Relaxed structures from a DFT study of interstitial O near the interface of SiO2 on the polar faces of 4H-SiC (model 3)

They can include metastable forms and reference structures, such as a clean host or a free molecule. Learned potentials proposed many of the starting structures, and made any amorphous part.

A periodic cell (C91H8O63Si119, charge -1, net moment 1 μB), relaxed in r2SCAN:
281
Lattice="11.0972 0 0 -0.4268 11.089 0 -0.2774 0.1456 26.3739" pbc="T T T"
C 8.032 0.785 0.646
C 7.138 3.758 0.647
C 4.127 4.494 0.572
C 3.275 7.483 0.562
C 5.512 9.642 0.645
C 0.038 0.05 0.72
C 5.034 1.523 0.657
C 1.959 2.183 0.714
C 10.125 3.007 0.697
C 1.153 5.217 0.704
C 6.314 6.705 0.725
C 9.294 5.96 0.76
C 0.331 8.171 0.755
C 8.509 8.982 0.794
C 2.418 10.409 0.806
Si 3.72 2.746 1.199
Si 2.864 5.734 1.234
Si 4.192 10.886 1.249
Si 9.772 1.26 1.255
Si 6.738 2.024 1.288
Si 0.722 3.494 1.3
Si 8.849 4.237 1.301
Si 5.855 4.977 1.275
Si -0.108 6.452 1.332
Si 8.03 7.199 1.317
Si 5.016 7.938 1.274
Si 2.027 8.658 1.343
Si 7.174 10.182 1.349
Si 10.229 9.442 1.382
Si 1.628 0.544 1.59
C 3.728 2.751 3.121
C 2.883 5.722 3.136
C 9.729 1.271 3.177
C 6.728 2.018 3.175
C 0.739 3.492 3.187
C 8.854 4.231 3.192
C 5.864 4.972 3.156
C -0.104 6.454 3.208
C 8.018 7.211 3.199
C 5.013 7.939 3.16
C 2.038 8.666 3.221
C 7.165 10.162 3.215
C 4.173 10.89 3.157
C 10.173 9.421 3.253
C 1.616 0.544 3.376
Si 6.3 0.294 3.83
Si 8.439 2.505 3.822
Si 5.436 3.253 3.796
Si 2.455 3.981 3.78
Si 10.567 4.734 3.837
Si 7.576 5.471 3.818
Si 4.59 6.208 3.79
Si 1.602 6.941 3.827
Si 6.728 8.429 3.825
Si 3.746 9.173 3.823
Si 3.347 1.042 3.861
Si 0.311 1.789 3.885
Si 9.727 7.69 3.859
Si 0.763 9.887 3.916
Si 8.879 10.648 3.857
C 6.302 0.293 5.725
C 3.332 1.038 5.75
C 8.437 2.51 5.721
C 5.442 3.252 5.7
C 2.456 3.965 5.657
C 10.575 4.736 5.735
C 7.58 5.471 5.716
C 4.6 6.199 5.666
C 1.595 6.942 5.698
C 6.726 8.424 5.706
C 3.748 9.192 5.699
C 8.868 10.643 5.749
C 0.319 1.781 5.766
C 9.721 7.689 5.752
C 0.757 9.902 5.774
Si 6.723 2.02 6.341
Si 3.736 2.768 6.349
Si 8.867 4.243 6.348
Si 5.863 4.984 6.332
Si 2.883 5.697 6.268
Si 4.992 7.927 6.328
Si 1.612 0.543 6.389
Si 9.714 1.279 6.373
Si 0.764 3.509 6.366
Si -0.086 6.463 6.374
Si 8.006 7.201 6.356
Si 2.06 8.656 6.356
Si 10.152 9.411 6.398
Si 7.153 10.139 6.358
Si 4.173 10.888 6.368
C 2.862 5.609 8.09
C 6.721 2.022 8.229
C 3.737 2.761 8.241
C 8.873 4.25 8.235
C 5.858 4.991 8.232
C 8.02 7.199 8.246
C 5.065 7.948 8.204
C 2.004 8.726 8.219
C 1.608 0.556 8.29
C 9.717 1.279 8.253
C 0.758 3.51 8.264
C -0.07 6.478 8.28
C 10.147 9.416 8.296
C 7.156 10.142 8.251
C 4.165 10.883 8.263
Si 3.299 7.403 8.415
Si 7.152 3.761 8.833
Si 10.995 0.053 8.921
Si 8.008 0.782 8.854
Si 5 1.53 8.866
Si 2.04 2.284 8.909
Si 10.151 3.005 8.867
Si 4.128 4.496 8.868
Si 1.218 5.235 8.9
Si 9.313 5.985 8.877
Si 6.302 6.725 8.867
Si 0.361 8.209 8.941
Si 8.444 8.915 8.909
Si 5.446 9.642 8.882
Si 2.452 10.388 8.912
O 3.056 6.999 9.975
C 8.001 0.777 10.733
C 7.156 3.767 10.705
C -0.115 0.068 10.841
C 4.99 1.539 10.763
C 2.04 2.29 10.834
C 10.149 3.001 10.757
C 4.126 4.508 10.799
C 1.193 5.24 10.842
C 9.322 5.994 10.772
C 6.303 6.728 10.762
C 8.456 8.91 10.836
C 5.443 9.652 10.784
C 2.451 10.404 10.831
C 0.358 8.219 10.886
Si 6.718 2.03 11.284
Si 8.88 4.256 11.313
Si 5.857 4.996 11.318
C 3.3 7.465 11.279
Si 1.602 0.564 11.447
Si 9.667 1.3 11.42
Si 0.741 3.52 11.428
Si 8.022 7.167 11.442
Si 7.157 10.146 11.392
Si 4.167 10.893 11.405
Si 3.753 2.786 11.476
Si -0.07 6.484 11.47
Si 5.07 7.948 11.503
Si 10.151 9.442 11.517
Si 2.862 5.674 11.63
Si 2.014 8.755 11.642
C 6.714 2.008 13.099
C 8.909 4.268 13.143
C 5.848 4.997 13.143
C 1.597 0.591 13.343
C 0.71 3.519 13.324
C 7.141 10.124 13.277
C 4.187 10.889 13.304
C 9.61 1.311 13.35
C -0.058 6.499 13.399
C 8.027 7.122 13.385
C 5.056 7.903 13.371
C 3.786 2.779 13.483
C 10.146 9.472 13.495
C 2.858 5.641 13.589
C 2.061 8.755 13.56
Si 6.322 0.346 13.783
Si 3.35 1.025 13.943
Si 0.231 1.799 13.855
Si 8.284 2.664 13.861
Si 5.644 3.305 13.904
Si 10.52 4.771 13.899
Si 7.535 5.274 13.892
Si 4.642 6.145 13.927
Si 6.763 8.373 13.904
Si 9.718 7.692 14.029
Si 3.861 9.182 14.037
Si 8.775 10.68 14.005
Si 2.38 3.897 14.121
Si 1.636 6.995 14.109
Si 0.778 10.013 14.129
C 7.168 3.733 15.119
O 6.436 0.567 15.405
O 0.067 1.835 15.472
O 10.247 4.861 15.54
O 4.936 5.965 15.533
H 9.706 7.662 15.513
O 6.76 8.305 15.536
O 3.383 0.836 15.573
O 8.46 10.72 15.647
O 2.017 3.595 15.748
O 4.247 9.166 15.672
O 1.693 7.187 15.755
O 0.939 10.272 15.779
H 7.178 3.728 16.205
Si 5.585 8.778 16.548
Si 7.112 11.14 16.464
Si 2.359 0.171 16.632
Si 0.958 2.614 16.562
Si 10.517 4.873 17.129
Si 4.756 6.08 17.119
Si 1.861 6.725 17.29
O 6.32 9.999 17.329
O 1.659 1.433 17.399
O 7.901 1.254 17.466
O -0.089 3.382 17.532
O 3.218 5.901 17.518
O 0.647 5.766 17.615
O 5.258 7.563 17.568
O 2.704 10.524 17.834
O 5.546 4.889 17.851
O 9.322 5.53 18.012
O 1.815 7.834 18.467
Si 7.609 1.682 18.973
O 7.057 3.197 19.07
Si 5.733 4.107 19.246
Si 9.614 6.272 19.448
Si 2.576 10.524 19.443
O 10.487 7.657 19.451
O 4.474 3.163 19.63
O 6.535 0.689 19.693
O 9.008 1.602 19.785
Si 0.892 8.217 19.75
O 3.836 9.615 19.924
O 1.153 9.826 19.869
O 8.159 6.658 20.015
O 3.067 0.93 20.082
O 10.407 5.161 20.345
O 5.961 5.209 20.406
O 5.877 7.869 20.526
Si 3.853 2.175 20.767
Si 6.764 6.551 20.813
Si 4.774 8.933 21.049
O 1.327 7.617 21.201
Si 6.286 0.6 21.306
Si 9.062 1.686 21.392
O 5.035 1.546 21.683
O 2.924 3.048 21.75
O 9.417 3.184 21.839
Si 10.357 4.492 21.814
O 5.582 10.159 21.757
O 10.138 0.65 21.992
O 7.614 1.228 21.986
O 3.799 8.129 22.045
O 2.793 5.698 22.081
Si 2.459 7.271 22.307
O 0.697 4.139 22.432
O 7.115 6.407 22.389
Si 2.299 4.253 22.619
O 9.655 5.576 22.763
O 8.738 9.629 23.233
Si 8.27 6 23.434
Si 9.504 11.046 23.432
O 2.007 7.59 23.864
O -0.123 11.002 24.094
O 2.715 4.186 24.195
O 8.68 7.279 24.312
O 9.034 0.831 24.442
Si 8.056 8.739 24.405
O 7.794 4.891 24.475
O 6.449 8.608 24.488
O 7.137 2.42 24.635
O 5.295 4.146 24.574
O 5.97 11.094 24.634
O 4.082 6.408 24.726
O 3.963 9.11 24.659
Si 3.173 7.731 25.043
Si 3.93 4.826 25.089
Si 7.596 0.986 25.172
Si 6.767 3.869 25.176
Si 5.389 9.669 25.169
Si 0.823 0.387 25.542
O 1.359 1.963 25.665
O 8.527 9.451 25.766
O 1.75 10.547 25.753
H 4.774 1.654 25.933
H 9.87 3.172 25.972
H 0.822 5.357 25.979
H 9.046 6.111 26.047
H 6.058 6.849 26.004
H 0.05 8.332 26.031

A periodic cell (C91H8O63Si119, charge -1, net moment 1 μB), relaxed in r2SCAN:
281
Lattice="11.0972 0 0 -0.4268 11.089 0 -0.2774 0.1456 26.3739" pbc="T T T"
C 8.032 0.792 0.646
C 7.138 3.764 0.649
C 4.127 4.5 0.574
C 3.275 7.488 0.561
C 5.511 9.648 0.643
C 0.037 0.057 0.716
C 5.033 1.532 0.66
C 1.959 2.191 0.713
C 10.127 3.015 0.7
C 1.153 5.224 0.706
C 6.314 6.71 0.724
C 9.294 5.966 0.759
C 0.33 8.177 0.75
C 8.506 8.988 0.79
C 2.417 10.416 0.803
Si 3.718 2.755 1.204
Si 2.865 5.74 1.236
Si 4.191 10.893 1.247
Si 9.772 1.267 1.254
Si 6.738 2.03 1.289
Si 0.724 3.502 1.305
Si 8.849 4.244 1.302
Si 5.854 4.983 1.277
Si -0.109 6.459 1.331
Si 8.029 7.205 1.316
Si 5.016 7.943 1.272
Si 2.026 8.664 1.34
Si 7.173 10.188 1.347
Si 10.225 9.448 1.374
Si 1.628 0.554 1.585
C 3.726 2.761 3.129
C 2.885 5.729 3.138
C 9.729 1.279 3.177
C 6.728 2.024 3.175
C 0.743 3.502 3.194
C 8.855 4.238 3.193
C 5.865 4.978 3.158
C -0.104 6.461 3.207
C 8.017 7.217 3.198
C 5.013 7.943 3.159
C 2.035 8.673 3.217
C 10.167 9.427 3.243
C 7.163 10.168 3.213
C 4.171 10.897 3.154
C 1.615 0.557 3.369
Si 6.299 0.3 3.829
Si 8.439 2.512 3.822
Si 5.437 3.259 3.799
Si 2.458 3.995 3.795
Si 10.567 4.741 3.839
Si 7.577 5.477 3.819
Si 4.59 6.213 3.795
Si 1.603 6.943 3.826
Si 6.727 8.434 3.825
Si 3.746 9.179 3.816
Si 3.345 1.05 3.86
Si 0.311 1.799 3.885
Si 9.727 7.697 3.856
Si 0.754 9.901 3.897
Si 8.876 10.655 3.854
C 6.3 0.296 5.724
C 3.33 1.045 5.749
C 8.437 2.514 5.721
C 5.444 3.255 5.702
C 2.463 3.989 5.682
C 10.576 4.743 5.737
C 7.582 5.475 5.717
C 4.605 6.202 5.673
C 1.597 6.947 5.697
C 9.722 7.696 5.75
C 6.725 8.427 5.707
C 3.746 9.193 5.691
C 0.738 9.924 5.744
C 8.864 10.65 5.746
C 0.319 1.794 5.766
Si 6.723 2.021 6.341
Si 8.869 4.247 6.349
Si 5.867 4.985 6.334
Si 2.895 5.729 6.313
Si 4.992 7.929 6.33
Si 2.033 8.682 6.304
Si 1.608 0.552 6.384
Si 9.714 1.285 6.372
Si 3.739 2.775 6.354
Si 0.766 3.52 6.371
Si -0.084 6.47 6.374
Si 8.007 7.204 6.356
Si 10.147 9.419 6.393
Si 7.151 10.143 6.357
Si 4.17 10.889 6.365
C 1.965 8.756 8.124
C 6.723 2.018 8.229
C 3.741 2.763 8.244
C 8.878 4.25 8.235
C 5.866 4.986 8.233
C 2.887 5.651 8.172
C 8.023 7.198 8.246
C 5.066 7.94 8.209
C 1.606 0.561 8.287
C 9.719 1.281 8.253
C 0.767 3.519 8.268
C -0.066 6.481 8.28
C 10.141 9.42 8.291
C 7.154 10.14 8.251
C 4.163 10.878 8.26
Si 3.283 7.455 8.416
Si 7.159 3.755 8.834
Si 10.995 0.053 8.919
Si 8.01 0.779 8.854
Si 5.002 1.523 8.866
Si 2.044 2.283 8.908
Si 10.156 3.006 8.867
Si 4.145 4.491 8.88
Si 1.22 5.244 8.911
Si 9.318 5.985 8.877
Si 6.309 6.719 8.868
Si 0.366 8.219 8.931
Si 8.444 8.914 8.909
Si 5.445 9.637 8.881
Si 2.443 10.376 8.895
O 2.836 7.593 9.977
C 8.003 0.764 10.734
C 7.164 3.753 10.707
C -0.114 0.061 10.841
C 4.995 1.518 10.762
C 2.047 2.275 10.833
C 10.156 2.994 10.756
C 4.142 4.483 10.8
C 1.206 5.243 10.839
C 9.332 5.984 10.773
C 6.32 6.711 10.763
C 8.457 8.903 10.837
C 5.438 9.63 10.783
C 2.453 10.37 10.827
C 0.353 8.222 10.895
Si 6.722 2.016 11.284
Si 8.888 4.249 11.314
Si 5.872 4.982 11.321
C 3.313 7.399 11.284
Si 1.607 0.542 11.447
Si 9.67 1.291 11.42
Si 0.749 3.512 11.423
Si 8.033 7.157 11.442
Si 7.154 10.131 11.392
Si 4.164 10.87 11.402
Si 3.761 2.763 11.473
Si -0.065 6.487 11.47
Si 5.074 7.919 11.497
Si 10.151 9.437 11.523
Si 2.874 5.625 11.638
Si 2.029 8.714 11.656
C 6.717 1.997 13.1
C 8.913 4.259 13.145
C 5.854 4.987 13.146
C 1.598 0.584 13.344
C 0.715 3.516 13.318
C 7.139 10.113 13.278
C 4.186 10.876 13.301
C 9.613 1.304 13.35
C -0.053 6.494 13.401
C 8.032 7.112 13.386
C 5.055 7.887 13.369
C 3.79 2.77 13.481
C 10.143 9.469 13.501
C 2.866 5.64 13.578
C 2.051 8.756 13.581
Si 6.319 0.335 13.781
Si 3.351 1.013 13.941
Si 0.235 1.794 13.851
Si 8.288 2.654 13.861
Si 5.649 3.294 13.905
Si 10.524 4.767 13.898
Si 7.542 5.265 13.895
Si 4.651 6.135 13.93
Si 6.763 8.361 13.902
Si 9.72 7.688 14.032
Si 3.857 9.17 14.038
Si 8.774 10.674 14.006
Si 2.385 3.89 14.115
Si 1.638 6.994 14.113
Si 0.774 10.01 14.14
C 7.174 3.723 15.121
O 6.428 0.556 15.404
O 0.074 1.839 15.469
O 10.253 4.858 15.54
O 4.922 5.948 15.537
H 9.71 7.654 15.516
O 6.761 8.291 15.534
O 3.384 0.828 15.572
O 8.456 10.719 15.648
O 2.022 3.601 15.743
O 4.251 9.155 15.671
O 1.709 7.16 15.76
O 0.927 10.279 15.79
H 7.184 3.715 16.206
Si 5.588 8.767 16.547
Si 7.107 11.134 16.464
Si 2.358 0.172 16.635
Si 0.963 2.619 16.559
Si 10.518 4.872 17.13
Si 4.756 6.069 17.125
Si 1.867 6.715 17.299
O 6.322 9.988 17.328
O 1.667 1.441 17.399
O 7.889 1.251 17.465
O -0.085 3.381 17.531
O 3.221 5.89 17.54
O 0.645 5.765 17.624
O 5.261 7.551 17.567
O 2.705 10.526 17.836
O 5.551 4.877 17.85
O 9.321 5.527 18.012
O 1.818 7.832 18.469
Si 7.605 1.675 18.974
O 7.057 3.191 19.08
Si 5.734 4.103 19.25
Si 9.614 6.272 19.447
O 10.487 7.658 19.448
Si 2.575 10.525 19.445
O 4.473 3.162 19.635
O 6.53 0.683 19.695
Si 0.892 8.217 19.75
O 9.006 1.592 19.782
O 3.833 9.614 19.927
O 1.151 9.827 19.867
O 8.158 6.659 20.013
O 3.066 0.93 20.086
O 10.408 5.165 20.346
O 5.96 5.211 20.404
O 5.877 7.871 20.523
Si 3.852 2.174 20.772
Si 6.764 6.553 20.81
Si 4.773 8.932 21.05
O 1.325 7.62 21.202
Si 6.283 0.598 21.308
Si 9.06 1.685 21.388
O 5.034 1.544 21.687
O 2.923 3.047 21.755
O 9.412 3.185 21.829
Si 10.354 4.492 21.813
O 5.579 10.157 21.761
O 10.139 0.655 21.991
O 7.613 1.226 21.984
O 3.8 8.124 22.045
O 2.786 5.697 22.081
Si 2.456 7.271 22.307
O 0.693 4.135 22.433
O 7.114 6.41 22.386
Si 2.295 4.252 22.622
O 9.652 5.573 22.764
O 8.737 9.634 23.229
Si 8.269 6.004 23.433
Si 9.504 11.051 23.43
O 2.006 7.593 23.863
O -0.123 11.008 24.091
O 2.712 4.19 24.198
O 8.68 7.285 24.306
O 9.034 0.836 24.44
Si 8.054 8.744 24.4
O 7.788 4.9 24.477
O 6.447 8.613 24.484
O 7.139 2.427 24.635
O 5.292 4.146 24.576
O 5.969 11.1 24.634
O 4.082 6.411 24.725
O 3.962 9.114 24.658
Si 3.173 7.735 25.042
Si 3.928 4.83 25.091
Si 7.596 0.992 25.172
Si 6.765 3.875 25.177
Si 5.388 9.674 25.167
Si 0.823 0.396 25.538
O 1.359 1.973 25.663
O 8.523 9.457 25.761
O 1.75 10.556 25.75
H 4.77 1.666 25.935
H 9.877 3.182 25.975
H 0.824 5.362 25.981
H 9.046 6.117 26.046
H 6.058 6.852 26.003
H 0.05 8.336 26.027

A periodic cell (C91H8O63Si119, charge -2), relaxed in r2SCAN:
281
Lattice="11.0972 0 0 -0.4268 11.089 0 -0.2774 0.1456 26.3739" pbc="T T T"
C 8.031 0.782 0.65
C 7.139 3.756 0.645
C 4.127 4.492 0.572
C 3.273 7.481 0.562
C 5.513 9.639 0.645
C 0.037 0.047 0.722
C 5.034 1.524 0.655
C 1.959 2.18 0.719
C 10.125 3.004 0.7
C 1.152 5.214 0.704
C 6.314 6.703 0.724
C 9.291 5.957 0.758
C 0.33 8.169 0.755
C 8.509 8.98 0.8
C 2.418 10.406 0.804
Si 3.72 2.744 1.207
Si 2.862 5.731 1.241
Si 4.191 10.886 1.249
Si 9.772 1.258 1.264
Si 6.736 2.022 1.294
Si 0.723 3.492 1.309
Si 8.849 4.236 1.306
Si 5.856 4.974 1.278
Si -0.111 6.449 1.332
Si 8.028 7.197 1.325
Si 5.016 7.936 1.281
Si 2.026 8.657 1.351
Si 10.23 9.438 1.392
Si 7.173 10.178 1.359
Si 1.629 0.54 1.597
C 3.727 2.75 3.124
C 2.882 5.72 3.136
C 4.173 10.891 3.149
C 9.729 1.267 3.18
C 6.728 2.016 3.176
C 0.739 3.489 3.191
C 8.853 4.229 3.194
C 5.865 4.968 3.151
C -0.108 6.45 3.202
C 8.015 7.209 3.203
C 5.011 7.937 3.16
C 2.037 8.664 3.221
C 7.163 10.158 3.22
C 10.175 9.418 3.258
C 1.616 0.539 3.38
Si 6.298 0.291 3.835
Si 8.44 2.503 3.827
Si 5.436 3.252 3.802
Si 2.455 3.982 3.792
Si 10.567 4.732 3.842
Si 7.574 5.469 3.824
Si 4.591 6.205 3.796
Si 1.599 6.938 3.833
Si 6.722 8.424 3.843
Si 3.745 9.174 3.829
Si 3.347 1.039 3.867
Si 0.313 1.785 3.893
Si 9.726 7.687 3.865
Si 0.767 9.88 3.936
Si 8.879 10.643 3.866
C 6.303 0.292 5.728
C 8.437 2.508 5.723
C 5.444 3.25 5.703
C 2.459 3.972 5.663
C 10.574 4.734 5.737
C 7.58 5.469 5.718
C 4.607 6.186 5.658
C 1.581 6.933 5.689
C 6.709 8.416 5.716
C 3.752 9.209 5.688
C 3.332 1.039 5.752
C 0.32 1.777 5.769
C 9.718 7.687 5.754
C 0.77 9.886 5.788
C 8.868 10.639 5.753
Si 6.722 2.017 6.345
Si 5.862 4.985 6.333
Si 2.891 5.732 6.291
Si 1.615 0.532 6.392
Si 9.715 1.275 6.376
Si 3.733 2.771 6.351
Si 0.768 3.509 6.367
Si 8.868 4.242 6.351
Si -0.086 6.463 6.374
Si 7.997 7.204 6.358
Si 4.929 7.911 6.367
Si 2.109 8.608 6.396
Si 10.161 9.407 6.401
Si 7.147 10.129 6.361
Si 4.172 10.885 6.369
C 2.856 5.577 8.105
C 6.722 2.022 8.232
C 3.742 2.753 8.242
C 8.873 4.249 8.238
C 5.859 4.991 8.235
C 8.024 7.196 8.249
C 5.085 7.952 8.235
C 1.609 0.562 8.293
C 9.718 1.276 8.256
C 0.751 3.507 8.264
C -0.068 6.479 8.282
Si 3.299 7.397 8.349
C 1.989 8.739 8.256
C 10.14 9.416 8.298
C 7.155 10.146 8.254
C 4.164 10.879 8.269
Si 7.15 3.763 8.833
Si 10.999 0.049 8.918
Si 8.009 0.781 8.851
Si 5 1.525 8.864
Si 2.041 2.289 8.903
Si 10.15 3.002 8.864
Si 4.126 4.491 8.868
Si 1.22 5.23 8.898
Si 9.317 5.986 8.873
Si 6.306 6.731 8.872
Si 0.359 8.216 8.946
Si 8.438 8.915 8.905
Si 5.45 9.637 8.886
Si 2.445 10.389 8.919
O 3.072 6.971 9.953
C 8.004 0.78 10.736
C 7.158 3.767 10.709
C -0.113 0.069 10.844
C 4.992 1.541 10.765
C 2.041 2.295 10.834
C 10.15 3.001 10.758
C 4.132 4.506 10.8
C 1.188 5.242 10.841
C 9.323 5.994 10.774
C 6.308 6.726 10.769
C 8.455 8.912 10.838
C 5.447 9.662 10.791
C 2.453 10.416 10.839
C 0.353 8.219 10.891
C 3.305 7.48 11.25
Si 6.72 2.031 11.283
Si 8.882 4.258 11.311
Si 5.86 4.997 11.317
Si 1.604 0.569 11.446
Si 9.669 1.301 11.418
Si 0.743 3.524 11.425
Si 8.023 7.167 11.44
Si 7.159 10.149 11.391
Si 4.169 10.896 11.407
Si 3.755 2.789 11.472
Si -0.071 6.485 11.467
Si 5.071 7.954 11.49
Si 10.152 9.443 11.514
Si 2.866 5.691 11.587
Si 2.016 8.76 11.624
C 6.716 2.01 13.102
C 8.909 4.269 13.145
C 5.849 4.999 13.146
C 1.599 0.595 13.347
C 0.71 3.522 13.324
C 7.143 10.127 13.281
C 4.189 10.893 13.31
C 9.612 1.313 13.353
C -0.057 6.5 13.403
C 8.03 7.124 13.387
C 5.056 7.906 13.365
C 3.787 2.782 13.484
C 10.148 9.474 13.498
C 2.859 5.648 13.572
C 2.064 8.755 13.552
Si 6.323 0.349 13.783
Si 3.352 1.029 13.941
Si 0.233 1.802 13.854
Si 8.286 2.665 13.863
Si 5.644 3.308 13.904
Si 10.521 4.773 13.895
Si 7.536 5.277 13.891
Si 4.638 6.149 13.915
Si 6.763 8.374 13.898
Si 9.72 7.694 14.028
Si 3.862 9.183 14.03
Si 8.779 10.682 14.004
Si 2.383 3.906 14.108
Si 1.641 6.996 14.096
Si 0.781 10.014 14.121
C 7.169 3.737 15.121
O 6.436 0.567 15.409
O 0.071 1.841 15.474
O 10.248 4.859 15.542
O 4.92 5.972 15.529
H 9.709 7.664 15.514
O 6.759 8.304 15.534
O 3.387 0.844 15.576
O 2.022 3.606 15.746
O 4.245 9.166 15.671
O 8.464 10.719 15.651
O 1.704 7.186 15.75
O 0.944 10.272 15.778
H 7.18 3.731 16.207
Si 5.584 8.778 16.542
Si 7.114 11.136 16.462
Si 2.361 0.176 16.626
Si 0.967 2.622 16.556
Si 10.522 4.875 17.125
Si 4.751 6.083 17.112
Si 1.863 6.73 17.283
O 6.321 9.996 17.329
O 1.663 1.438 17.398
O 7.903 1.248 17.471
O -0.074 3.39 17.537
O 3.216 5.905 17.531
O 0.642 5.781 17.617
O 5.258 7.563 17.567
O 5.542 4.889 17.845
O 2.704 10.529 17.833
O 9.324 5.525 18.015
O 1.816 7.841 18.463
Si 7.608 1.682 18.973
O 7.056 3.198 19.067
Si 5.732 4.11 19.238
Si 9.618 6.27 19.447
Si 2.576 10.526 19.439
O 10.489 7.657 19.454
O 4.475 3.164 19.629
O 6.532 0.693 19.696
Si 0.896 8.218 19.748
O 9.005 1.604 19.789
O 3.836 9.617 19.923
O 1.154 9.828 19.871
O 8.162 6.659 20.015
O 3.067 0.932 20.081
O 10.411 5.161 20.346
O 5.961 5.213 20.398
O 5.882 7.873 20.524
Si 3.852 2.177 20.765
Si 6.766 6.552 20.81
Si 4.776 8.935 21.047
O 1.333 7.618 21.199
Si 6.283 0.604 21.308
Si 9.06 1.686 21.397
O 5.031 1.549 21.684
O 2.919 3.051 21.744
O 9.421 3.184 21.84
Si 10.358 4.494 21.816
O 5.581 10.162 21.755
O 10.132 0.647 21.995
O 7.609 1.235 21.986
O 3.803 8.127 22.04
O 2.793 5.698 22.078
Si 2.462 7.272 22.31
O 0.698 4.143 22.435
O 7.113 6.403 22.384
Si 2.301 4.254 22.622
O 9.652 5.58 22.758
O 8.737 9.626 23.235
Si 8.267 5.997 23.434
Si 9.501 11.045 23.439
O 2.008 7.593 23.861
O -0.126 11.005 24.096
O 2.72 4.183 24.193
O 8.675 7.277 24.308
O 9.027 0.832 24.44
Si 8.052 8.738 24.409
O 7.796 4.879 24.464
O 6.446 8.607 24.482
O 7.129 2.415 24.633
O 5.297 4.15 24.57
O 5.97 11.09 24.633
O 4.076 6.406 24.72
O 3.963 9.106 24.657
Si 3.932 4.825 25.096
Si 3.172 7.73 25.051
Si 7.591 0.984 25.181
Si 6.766 3.865 25.18
Si 5.388 9.666 25.176
Si 0.821 0.385 25.55
O 1.359 1.96 25.667
O 8.524 9.448 25.768
O 1.748 10.544 25.75
H 4.773 1.661 25.931
H 9.872 3.168 25.976
H 0.821 5.35 25.979
H 9.038 6.106 26.045
H 6.058 6.848 26.004
H 0.049 8.335 26.032
